| Crystal | Symmetry | Theory | Remark | Enthalpy of mixing ΔH_mix from the C2/m end members In4SnO8 and Al4SnO8 [meV atom⁻¹] |
|---|---|---|---|---|
| SnIn2Al2O8 | C2/m, monoclinic | r²SCAN0 | doubtful: it includes the strain energy of another functional's geometry | -37.73 |